Computed values

formula	symmetry	system	theory	formation energy [eV]
CaPbSe2	P4/mmm	neutral Pb vacancy, Pb-rich	r2SCAN+rVV10	1.87